Calculated properties

## KMgBi in P4/nmm, #129, p-type transport
HSE06 + SOC results
max. power factor/τ (Seebeck magnitude ≥ 100 μV/K, T = 900 K): 18 ×10¹⁰ W/(m K² s)

## TlSe-type InGaTe2, p-type transport
r²SCAN + SOC results
remark: The undoped crystal's own electrons and holes change the coefficient by 10 μV/K or more up to 10²⁰ per cm³ at 300 K, up to 10²⁰ at 600 K and up to 10²⁰ at 900 K, and the second set's often at heavier doping and lower temperature too. Those values, of which some even have their sign reversed, hang on the overlap, and on giving electrons and holes the same relaxation time. r2SCAN can close a real gap. HSE06 gives these bands a gap of 0.05 eV
highest power factor normalised by the relaxation time at room temperature: 4.4 ×10¹⁰ W/(m K² s)
highest power factor normalised by the relaxation time at 600 K: 7.8 ×10¹⁰ W/(m K² s)
highest power factor normalised by the relaxation time at 900 K: 11 ×10¹⁰ W/(m K² s)